HSE06 gives the point defect Be_Ge in Hf2Ge in No. 140 (25% Be) a density of states within about 0.4 eV of the Fermi energy of 0.584 states/eV per atom. r2SCAN predicts that Hf3ZrPt4Pd8 in I4/mmm has a density of states within about 0.4 eV of the Fermi energy of 0.364 states/eV per atom and a mixing energy relative to HfPtPd2 and ZrPtPd2 in the P4/mmm structure of 0.936 meV per atom. MS-PBEl gives HfTaFe4 in No. 216 a density of states within about 0.4 eV of the Fermi energy of 0.752 states/eV per atom, a spin polarization ratio near the Fermi energy of -23.24 % and a largest local magnetic moment (spin contribution) of 1.981 μ_B. PBEsol gives the point defect Ru_Rh in Hf2RhNiCu2Al2 in No. 115 (1 in 4) a density of states within about 0.4 eV of the Fermi energy of 0.527 states/eV per atom. HSE06 gives La3Ni2N3Sb2 in No. 139 a density of states within about 0.4 eV of the Fermi energy of 0.190 states/eV per atom. PBEsol gives Ni substituting for Pt in ZrPtSi in P63mc (1 in 12) a density of states within about 0.4 eV of the Fermi energy of 0.274 states/eV per atom. BEEF-vdW gives Ag3TeS3 in P21/m a density of states within about 0.4 eV of the Fermi energy of 0.245 states/eV per atom. HSE06 gives Ti substituting for Y (17-fold site) in Y3Ag3Ga8 in C2/m (1 in 6) a density of states within about 0.4 eV of the Fermi energy of 0.239 states/eV per atom, a spin polarization ratio near the Fermi energy of 11.67 %, a total magnetization of the cell of 1.389 μ_B and a largest local magnetic moment (spin contribution) of 1.353 μ_B. HISS predicts that a neutral Si interstitial in Sc2SiS in Cmcm (32-atom cell) has a density of states within about 0.4 eV of the Fermi energy of 0.347 states/eV per atom. HSE03 gives Hf9In2Ga25 in C2/m (close pair) a density of states within about 0.4 eV of the Fermi energy of 0.233 states/eV per atom. r2SCAN gives ScVFe4 in No. 216 (remark: doubtful) a density of states within about 0.4 eV of the Fermi energy of 0.740 states/eV per atom, a spin polarization ratio near the Fermi energy of -39.05 % and a largest local magnetic moment (spin contribution) of 2.658 μ_B. HSE06 predicts that Nb2W2SeTe7 in No. 156 has a density of states within about 0.4 eV of the Fermi energy of 0.382 states/eV per atom. r2SCAN predicts that the point defect V_Co^{0} (next to 8 Co) in Fe3Co5 in No. 166 (32-atom cell) has a density of states within about 0.4 eV of the Fermi energy of 0.553 states/eV per atom, a spin polarization ratio near the Fermi energy of -49.95 %, a total magnetization of the cell of 69.92 μ_B and a largest local magnetic moment (spin contribution) of 3.075 μ_B. r2SCAN+rVV10 gives the point defect V_Cu^{0} in Ca3Cu2O5 in No. 71 (50-atom cell) a density of states within about 0.4 eV of the Fermi energy of 0.167 states/eV per atom. HSE12s gives the point defect v_B^{0} (site 1 of 3) in VW3Cr2B4 in No. 5 (30-atom cell) a density of states within about 0.4 eV of the Fermi energy of 0.303 states/eV per atom. rMS-RPBEl predicts that the point defect Pt_Ir in Mg3Ir3ZnGa2 in No. 189 (1 in 9) has a density of states within about 0.4 eV of the Fermi energy of 0.295 states/eV per atom.